Calculated properties

At the hybrid DFT (HSE06) level, Ta₂NbWRu₂(100) surface (Cmmm, no. 65) (8.9 Å film) shows a work function of 4.68 eV.